Computed values

Experimentally, CsClO4 (Pnma) has a density of 3.327 g/cm³ (298 K). When CsClO4 (space group P21/m) is calculated with r2SCAN, the volumetric mass density is 3.32 g cm⁻³, the E_hull (compound itself excluded from the hull) is 18 meV per atom and the atomisation energy per atom is 2.97 eV atom⁻¹.
As measured, ZrS2 (P-3m1) has a density of 3.87 g/cm³ (hexagonal). When 1T-zirconium(IV) sulfide (space group P-3m1, #164) is calculated with optB86b-vdW, the volumetric mass density is 3.83 g cm⁻³ and the E_hull (compound itself excluded from the hull) is -40 meV per atom.
We ran r2SCAN+rVV10 on CsPt3Bi3 (space group P-3m1, #164) and found that its volumetric mass density is 9.60 g cm⁻³, its atomisation energy per atom is 3.87 eV atom⁻¹ and its DOS at the Fermi level is 0.129 per eV per atom.
We ran r2SCAN on NbMnH7 (space group C2/c, #15) and found that its volumetric mass density is 2.91 g cm⁻³, its E_hull (compound itself excluded from the hull) is 90 meV per atom and its atomisation energy per atom is 2.90 eV atom⁻¹.
When ThRuTe (space group F-43m, #216) is calculated with r2SCAN, the volumetric mass density is 10.27 g cm⁻³ and the atomisation energy per atom is 5.67 eV atom⁻¹.
When La2Bi4O6Te3 (space group C2/m, #12) is calculated with r2SCAN+rVV10, the volumetric mass density is 8.52 g cm⁻³, the E_hull (compound itself excluded from the hull) is 28 meV per atom and the atomisation energy per atom is 4.67 eV atom⁻¹.
We ran PBE on thiospinel LiTi2S4 and found that its volumetric mass density is 2.92 g cm⁻³, its E_hull (compound itself excluded from the hull) is 42 meV per atom, its atomisation energy per atom is 4.86 eV atom⁻¹ and its DOS at the Fermi level is 0.53 per eV per atom.
When LiSi2BN4 (space group Pmc2_1, #26) is calculated with r2SCAN, the volumetric mass density is 3.23 g cm⁻³, the E_hull (compound itself excluded from the hull) is 192 meV per atom and the atomisation energy per atom is 5.68 eV atom⁻¹.
When CsLiF2 (space group C2/c, #15) is calculated with r2SCAN, the volumetric mass density is 4.17 g cm⁻³, the E_hull (compound itself excluded from the hull) is -5 meV per atom and the atomisation energy per atom is 4.02 eV atom⁻¹.
We ran r2SCAN on Cs2MnGaH6 (space group P-3m1, #164) and found that its volumetric mass density is 4.19 g cm⁻³, its E_hull (compound itself excluded from the hull) is 63 meV per atom and its atomisation energy per atom is 2.33 eV atom⁻¹.
We ran r2SCAN on GdOsB4 (space group Pbam, #55) and found that its volumetric mass density is 10.45 g cm⁻³, its E_hull (compound itself excluded from the hull) is -33 meV per atom, its atomisation energy per atom is 6.75 eV atom⁻¹ and its DOS at the Fermi level is 0.14 per eV per atom.
We ran r2SCAN on Na5ZnSiP (space group R3m) and found that its volumetric mass density is 2.18 g cm⁻³, its E_hull (compound itself excluded from the hull) is 59 meV per atom and its atomisation energy per atom is 2.10 eV atom⁻¹.
When Au2Be (space group I4/mmm, #139) is calculated with r2SCAN, the volumetric mass density is 15.55 g cm⁻³, the E_hull (compound itself excluded from the hull) is -6 meV per atom, the atomisation energy per atom is 3.67 eV atom⁻¹ and the DOS at the Fermi level is 0.23 per eV per atom.
When USc2P (space group P21/c) is calculated with r2SCAN, the volumetric mass density is 6.81 g cm⁻³, the E_hull (compound itself excluded from the hull) is 253 meV per atom, the atomisation energy per atom is 4.86 eV atom⁻¹ and the DOS at the Fermi level is 0.85 per eV per atom.
We ran r2SCAN on La2CoGeSb (space group P4/nmm, #129) and found that its volumetric mass density is 6.40 g cm⁻³, its E_hull (compound itself excluded from the hull) is 87 meV per atom, its atomisation energy per atom is 4.71 eV atom⁻¹ and its DOS at the Fermi level is 0.34 per eV per atom.
When Hg3FeSe4 (space group R3m, #160) is calculated with r2SCAN, the volumetric mass density is 7.29 g cm⁻³, the E_hull (compound itself excluded from the hull) is 58 meV per atom, the atomisation energy per atom is 2.26 eV atom⁻¹ and the DOS at the Fermi level is 0.04 per eV per atom.
When BaBi2F8 (space group Imm2, #44) is calculated with PBE, the volumetric mass density is 7.01 g cm⁻³, the E_hull (compound itself excluded from the hull) is 71 meV per atom and the atomisation energy per atom is 4.24 eV atom⁻¹.
When YNiSi3 (space group Cmmm, #65) is calculated with PBE, the volumetric mass density is 4.69 g cm⁻³, the E_hull (compound itself excluded from the hull) is -21 meV per atom, the atomisation energy per atom is 5.22 eV atom⁻¹ and the DOS at the Fermi level is 0.25 per eV per atom.
When (SCl3)(SO3Cl) (space group P-1, #2) is calculated with r2SCAN+D4, the volumetric mass density is 2.25 g cm⁻³ and the E_hull (compound itself excluded from the hull) is 66 meV per atom.
When As (R-3m) is measured, the cohesive energy is 302 kJ/mol (0 K). When As (grey, R-3m) is measured, the density is 5.78 g/cm³ (293 K). When arsenic (space group Cmmm, #65) is calculated with PBE, the volumetric mass density is 5.73 g cm⁻³, the E_hull (compound itself excluded from the hull) is 110 meV per atom, the atomisation energy per atom is 2.86 eV atom⁻¹ and the DOS at the Fermi level is 0.42 per eV per atom.
We ran r2SCAN on KLiTl2O4 (space group I-42m) and found that its volumetric mass density is 6.54 g cm⁻³.
As measured, BaClF (P4/nmm) has a density of 4.51 g/cm³ (tetragonal, 291 K). We ran r2SCAN on zhangpeishanite (barium fluoride chloride) and found that its volumetric mass density is 4.53 g cm⁻³, its E_hull (compound itself excluded from the hull) is -54 meV per atom and its atomisation energy per atom is 5.02 eV atom⁻¹.
When Co2O2(SO4)·2H2O (space group I-4, #82) is calculated with r2SCAN+rVV10, the volumetric mass density is 3.50 g cm⁻³, the E_hull (compound itself excluded from the hull) is 6 meV per atom and the atomisation energy per atom is 4.28 eV atom⁻¹.
When Cs2Mg5Pb3 (space group P4/nmm, #129) is calculated with r2SCAN, the volumetric mass density is 5.00 g cm⁻³, the E_hull (compound itself excluded from the hull) is 42 meV per atom, the atomisation energy per atom is 2.04 eV atom⁻¹ and the DOS at the Fermi level is 0.36 per eV per atom.